Simulation summary

crystal, symmetry, system, theory, remark, isotropic ²⁹Si hyperfine coupling a [MHz], axial ²⁹Si hyperfine coupling b (A∥ = a + 2b) [MHz]
diamond cubic Si, -, "germanium–silicon defect pair (Ge_Si–Si_i), charge +1, spin 1/2, about Cs symmetry, nucleus: Si with 5 Si at 2.35 to 2.47 Å, 2.41 Å from the atom with the most spin, mean of 2 alike", DD-PBE0 on HSE06 geometries, this charge is never the stable one; the isotropic part lacks core polarization, -37.6, -2.96
3C-SiC, F-43m, "vacancy of C next to a vacancy of Si, 3C polytype, charge -1, spin 1/2, about Cs symmetry, nucleus: Si with 4 C at 1.88 to 1.89 Å, 4.62 Å from the atom with the most spin", DD-PBE0 on HSE06 geometries, the isotropic part lacks core polarization, -4.91, -0.90
alpha-quartz SiO2, P3221, "As on Si's site, charge 0, spin 1/2, about C2 symmetry, nucleus: Si with 4 O at 1.61 to 1.63 Å, 3.13 Å from the atom with the most spin, mean of 2 alike", HSE06, this charge is never the stable one; the isotropic part lacks core polarization, 0.40, 0.28
sinoite (N2OSi2), -, "nitrogen-on-oxygen antisite (N_O), charge 0, spin 1/2, about Cs symmetry, nucleus: Si with 1 O at 1.62 Å and 3 N at 1.72 to 1.73 Å, 3.14 Å from the atom with the most spin, mean of 2 alike", DD-PBE0 on HSE06 geometries, the isotropic part lacks core polarization, 1.10, -0.43